Nb₃MoS₇Se (P3m1), +1% equibiaxial strain in (0001)
functional: LDA
calculated energy band gap: 0.00 eV

ZnGeO₃ (zinc metagermanate) (C2/c), +3.6% strain along the [001] axis, no transverse cell relaxation
functional: PBE+D3(BJ)
calculated energy band gap: 2.05 eV

hcp Zn (P63/mmc), -1% uniaxial strain along [0001]
functional: GGA-PBEsol
calculated energy band gap: 0.00 eV
experiment: unstrained Zn (P63/mmc): band gap = 0 eV (a metal, no gap)

tetragonal WO3 (P4/ncc)
functional: HSE06@PBE
calculated energy band gap: 2.38 eV
experiment: WO3 (P21/c): band gap = 2.75 eV